[DFT (r2SCAN)] BaSrIrO4 (Cmcm): enthalpy of formation = -2.2 eV per atom
[PET-OMAD-S (machine-learned potential)] CsIBr (Cm): enthalpy of formation = -1.3 eV per atom
[PET-OMat-S (machine-learned potential)] CaHgBr2 (R-3m) (remark: doubtful: it relaxed to a cell whose proportions differ from the given one's by over 8%): enthalpy of formation = -1.6 eV per atom
[optB88-vdW] RuPdPtO6 (P312): enthalpy of formation = -0.8 eV per atom